We ran r2SCAN meta-GGA on Mg6TeSeO12 (R-3) and found that its cell parameter a is 8.461 angstrom, its c is 10.25 angstrom, its density is 4.267 g/cm3 and its mean nearest-neighbour distance is 1.904 angstrom.

When Ti3HfCN3 (Amm2) is calculated with DFT (PBE), the density of electronic states g(E) within roughly 0.2 eV on either side of the Fermi level is 0.378 states/eV per atom.